HfZrO4 in P21/c
functional: DFT (r2SCAN)
bulk modulus B: 220 GPa

Zr4TiRu5 in P4/mmm
functional: DFT (r2SCAN)
bulk modulus B: 198 GPa

Co2CrGe in Fm-3m
functional: DFT (r2SCAN)
bulk modulus B: 222 GPa

SrAg3In in Cm
functional: DFT (r2SCAN)
bulk modulus B: 50 GPa

Y3Mg3Ir2Zn in P-62m
functional: DFT (r2SCAN)
bulk modulus B: 84 GPa

Mn2FeWO6 in P1
functional: r2SCAN+U
bulk modulus B: 149 GPa

LiIn(IO3)4 in P-1
functional: r2SCAN+rVV10
bulk modulus B: 40 GPa

ScNiRuAl in Pmmm
functional: DFT (r2SCAN)
bulk modulus B: 164 GPa

MgNi3Al2 in P4/mmm
functional: DFT (r2SCAN)
bulk modulus B: 135 GPa

Zr2ON2 in P1
functional: DFT (r2SCAN)
bulk modulus B: 211 GPa

C3H4N4Na2O7 in C2/c
functional: r2SCAN+rVV10
bulk modulus B: 31 GPa

Y3PtZn2 in P-3m1
functional: DFT (r2SCAN)
bulk modulus B: 82 GPa

RbK2Ag3Bi2 in R-3m
functional: r2SCAN+rVV10
bulk modulus B: 22 GPa

Mg6Au5 in Immm
functional: DFT (r2SCAN)
bulk modulus B: 79 GPa

MnP2O7 in P21/c
functional: r2SCAN+U
bulk modulus B: 88 GPa

Rb2MnTe2 in Ibam
functional: r2SCAN+rVV10
bulk modulus B: 19 GPa

CoNiPd in C2/m
functional: DFT (r2SCAN)
bulk modulus B: 201 GPa

Ti4VO8 in P1
functional: r2SCAN+U
bulk modulus B: 111 GPa

Ru2Rh3 in C2/m
functional: DFT (r2SCAN)
bulk modulus B: 303 GPa

Ca2NiN2 in I4/mmm
functional: DFT (r2SCAN)
bulk modulus B: 93 GPa

AgCdO2 in C2/m
functional: DFT (r2SCAN)
bulk modulus B: 127 GPa

La6P5S in C2/m
functional: r2SCAN+rVV10
bulk modulus B: 80 GPa

C7H6FNO in P21/c
functional: r2SCAN+rVV10
bulk modulus B: 12 GPa

Y4CoGa in C2/c
functional: DFT (r2SCAN)
bulk modulus B: 48 GPa